Simulation summary

Crystal; Space group; Case; Functional; K RMS thermal displacement per Cartesian direction at 0 K from PBEsol [Å]; K RMS thermal displacement per Cartesian direction at 298 K from PBEsol [Å]
CsK2Zn3As3; P6_3/mcm, no. 193; element: K; harmonic phonons (PBEsol, with r2SCAN's Born charges); 0.0691; 0.157